crystal & space group & functional & result \\
\hline
La2Sc2CBi2 & I4/mmm & r2SCAN+rVV10 & bulk elastic modulus 72 GPa \\
Ga5P3Se3 & Pmm2, no. 25 & r2SCAN & stiffness matrix element C11 135 GPa; stiffness matrix element C12 14.5 GPa; stiffness matrix element C13 39.4 GPa; stiffness matrix element C22 123 GPa; stiffness matrix element C23 38.1 GPa; stiffness matrix element C33 95.0 GPa \\
Rb2Ba6Sb5HO & I4/mcm & r2SCAN+rVV10 & mean Bader atomic volume of rubidium 30.4 Å³; mean Bader atomic volume of barium 30.4 Å³; mean Bader atomic volume of antimony 53.1 Å³; mean Bader atomic volume of oxygen 18.9 Å³; mean Bader atomic volume of hydrogen 18.4 Å³ \\
In15SnO24 & C2, no. 5 & r2SCAN & product of resistivity and electron mean free path along the least favourable axis 83.0 ×10⁻¹⁶ Ω m² \\
AgCuSO4 & I-4, no. 82 & r2SCAN shifted to the HSE06 gap & RI (long-wavelength limit) 1.80; high-frequency relative permittivity 3.24; refractive index n (λ = 589 nm) 1.84; long-wavelength birefringence 0.056; birefringence (λ = 589 nm) 0.060; direct absorption edge (α = 1 μm⁻¹) 3.19 eV \\
NaPtTeO6 & P-31c, no. 163 & HSE06 & size of the largest magnetic moment inside any platinum atomic sphere 0.33 μ_B; size of the largest magnetic moment inside any oxygen atomic sphere 0.20 μ_B \\
NaSn(HPO4)F & Pnma & r2SCAN+rVV10 & n(P 3p) per atom summed over filled states 1.1; DOS-weighted average of E − E_VBM over occupied P 3p states -6.19 eV; n(O 2p) per atom summed over filled states 5.0; DOS-weighted average of E − E_VBM over occupied O 2p states -4.01 eV; n(F 2p) per atom summed over filled states 5.7; DOS-weighted average of E − E_VBM over occupied F 2p states -3.93 eV \\
Ca3Mg & Pm-3m, no. 221 & r2SCAN & colour parameter L* 91; colour parameter a* -4; CIE b* 13; CIELAB chroma C* 14 \\
GdAuGe & P63mc, no. 186 & r2SCAN & density of states at the Fermi level with spin-orbit coupling 0.13 per eV per atom \\
Rb7Au5H2 & Immm, no. 71 & r2SCAN & unscreened plasma frequency 2.02 eV; RMS Fermi velocity 4.16 ×10⁵ m/s; resistivity–mean free path product (ρλ) 52.3 ×10⁻¹⁶ Ω m²; smallest principal plasma frequency 1.17 eV; highest plasma frequency ωp in any direction 2.65 eV; product of bulk resistivity and mean free path (ρ0λ) along the optimal axis 30.9 ×10⁻¹⁶ Ω m² \\
Sc8C3N & R-3m, no. 166 & r2SCAN & n(Sc 3d) per atom summed over filled states 1.7; centroid of the occupied Sc 3d PDOS (EF = 0) -1.94 eV; n(C 2p) per atom summed over filled states 3.5; centroid of the occupied C 2p PDOS (EF = 0) -2.43 eV; n(N 2p) per atom summed over filled states 4.3; centroid of the occupied N 2p PDOS (EF = 0) -4.01 eV \\
Ti6IrAu & Pm-3, no. 200 & r2SCAN & computed band gap 0.00 eV \\